Simulation summary

| Crystal | Space group | expt. | Theory | Remark | Result |
|---|---|---|---|---|---|
| CaCo2SiGe | I4mm | - | PBEsol | - | density of states within about 0.2 eV of the Fermi energy 0.431 states/eV per atom; isotropic shear modulus μ (Hill approximation) 77.16 GPa; aggregate Young's modulus Y (VRH) 189.5 GPa; elastic stiffness coefficient c11 219.1 GPa; elastic stiffness coefficient c12 78.28 GPa; elastic stiffness coefficient c13 70.92 GPa |
| zircon-type yttrium orthovanadate | - | band gap = 3.5 eV (host of activated phosphor) | DD-r²SCANH | - | calculated minimum direct band gap 5.564 eV |
| YInSc2B2N6 | Cm | - | HSE06 | doubtful | m_h* (harmonic average over directions) 0.786 m_0 |
| CsKPdI4 | Pmmm | - | r²SCAN | doubtful | m_h* (harmonic average over directions) 0.907 m_0 |
| Fr2RbBiH6 | Fm-3m | - | HSE06 | - | mass density 4.977 g/cm3; avg. NN distance r_NN 2.509 Å; lattice parameter along the a axis 9.987 Å; ⟨d_NN⟩ for H 2.168 Å |
| Zr2IClBr4 | Pm | - | rVV10 | - | atomic volume 31.6 Å³/atom |
| Ag5Ge | Amm2 | - | PET-OMat-S (machine-learned potential) | - | highest Gamma-point phonon wavenumber of the calculated cell 157.2 1/cm |
| Ba3Rh6ZnCd2 | C2/m | - | PET-OMat-S (machine-learned potential) | - | aggregate shear-wave velocity V_S 1.710 km/s; Debye characteristic temperature from elastic data 193.3 K |